Calculated properties

r2SCAN run on FeSi-type PtAl finished: interband ε2 (0.5 eV) = 6.8, interband ε2 (0.75 eV) = 6.6, interband ε2 (1 eV) = 17, interband ε2 (1.25 eV) = 52, interband ε2 (1.5 eV) = 47, interband ε2 (2 eV) = 18
r2SCAN run on Cu4In (Imma) finished: interband ε2 (3 eV) = 10, interband ε2 (5 eV) = 6.2